Computed values

GGA-PBEsol gives the (11-20) surface of Mn2Fe4Ni (space group R-3m) (4.8 Å film) (remark: doubtful) a total magnetic moment per atom of 0.48 μB per atom.
r²SCAN gives Co4CdSi3 (space group R3) a total magnetic moment per atom of 0.28 μB per atom.
EV93 gives FeSeO4 (space group Pmn21) (remark: not the ground state) a total magnetic moment per atom of 0.67 μB per atom.
rVV10 predicts that a 2D sheet of Ti2ZrMoSe8 (space group C2/m) (1 layer) has a total magnetic moment per atom of 0.14 μB per atom.
r²SCAN gives PtNi2Cu3(0001) (space group R-3m) (6.3 Å film) (remark: doubtful) a total magnetic moment per atom of 0.31 μB per atom.
SOGGA11 gives RbCr5S8 (space group C2/m) a total magnetic moment per atom of 1.07 μB per atom.
GGA-PBEsol predicts that Co2Pt2Ni3 (space group I4/mmm) has a total magnetic moment per atom of 0.84 μB per atom.
HSE gives HfTi3CrN4 (space group Cm) a total magnetic moment per atom of 0.12 μB per atom.
GGA-PBEsol predicts that VPd2NiGe2(001) (space group P21/m) (21.6 Å film) has a total magnetic moment per atom of 0.12 μB per atom.
HSE12 gives FeNiGe (space group P-62m) a total magnetic moment per atom of 0.98 μB per atom.
r²SCAN gives ErH3O3 (space group P63/m) (remark: not the ground state) a total magnetic moment per atom of 0.43 μB per atom.
GGA-PBEsol gives BaFeN3(010) (space group C2/m) (6.6 Å film) (remark: doubtful) a total magnetic moment per atom of 0.06 μB per atom.
HSE12s predicts that the (100) surface of Cs2OsCl5Br (space group I4mm) (7.3 Å film) has a total magnetic moment per atom of 0.22 μB per atom.
r2SCAN+rVV10 gives Ti2Co3Ga (space group P-3m1) a total magnetic moment per atom of 0.33 μB per atom.
TASK gives ErSeO3Cl(010) (space group Pnma) (3.5 Å film) a total magnetic moment per atom of 0.50 μB per atom.
GGA-PBEsol gives the (100) surface of Ba2TbNbO6 (space group I4/m) (8.9 Å film) a total magnetic moment per atom of 0.60 μB per atom.
PBEsol+SOC gives Zr6Fe7(10-11) (space group R-3m) (4.2 Å film) a total magnetic moment per atom of 0.80 μB per atom.
GGA-PBEsol predicts that a slab cut parallel to the (001) plane of Co2PtNi2 (about 8 Å thick ({110} on the underlying tetragonal axes)) has a total magnetic moment per atom of 1.11 μB per atom.
r²SCAN predicts that CoCu6Al(11-20) (space group R-3m) (4.0 Å film) has a total magnetic moment per atom of 0.21 μB per atom.
r²SCAN predicts that KCrSeTe(11-20) (space group R3m) (5.9 Å film) has a total magnetic moment per atom of 0.75 μB per atom.
GGA-PBEsol gives Sc4AgCu (space group P4/mmm) a total magnetic moment per atom of 0.24 μB per atom.
GGA-PBEsol predicts that U2CrN3(010) (space group Immm) (3.7 Å film) has a total magnetic moment per atom of 1.17 μB per atom.
r²SCAN gives VMnAl2(110) (space group F-43m) (4.1 Å film) (remark: doubtful) a total magnetic moment per atom of 0.51 μB per atom.
GGA-PBEsol gives Mn2RuAl5 (space group Imm2) a total magnetic moment per atom of 0.32 μB per atom.
BLYP gives TaTi2O6 (space group P42/mnm) a total magnetic moment per atom of 0.11 μB per atom.
r2SCAN+rVV10 predicts that CdCo2F6 (space group P-31m) has a total magnetic moment per atom of 0.67 μB per atom.
HSE gives a 2D sheet of CrGaSe3 (space group P21/m) (2 layers) a total magnetic moment per atom of 0.60 μB per atom.
HSE03 gives Mn2AuC(11-20) (space group R-3m) (7.2 Å film) a total magnetic moment per atom of 1.66 μB per atom.
HSE gives RhCoP(100) (space group P4/nmm) (3.5 Å film) a total magnetic moment per atom of 0.49 μB per atom.
HSE predicts that Sc3Ir2Co (space group P-3m1) has a total magnetic moment per atom of 0.10 μB per atom.
GGA-PBEsol predicts that a slab cut parallel to the (001) plane of Fe3Co4 (about 10 Å thick ({100} on the underlying cubic axes), with Mn for the outermost Co) has a total magnetic moment per atom of 2.72 μB per atom.
LDA gives La2PuB6C3 (space group R-3m) (remark: not the ground state) a total magnetic moment per atom of 0.39 μB per atom.